Calculated properties

Crystal & System & Method & Remark & Shortest bond length Zr-O [Å] & Longest bond length Zr-O [Å] & Bond length Zr-F (to the adsorbate) [Å] \\
\hline
hydroxylated m-ZrO$_{2}$($\bar{1}$11) slab with 4.5 bridge-bonded OH per nm² of surface & surface Zr atom (bonded to 7 O, and to F of the adsorbate; 1.6 Å below the adsorbate-free surface's top heavy atom) beside intact adsorbed WF6, adsorbate coverage of 0.75 per nm² & r²SCAN+rVV10 & a bond of the surface opens & 2.00 & 2.40 & 2.38 \\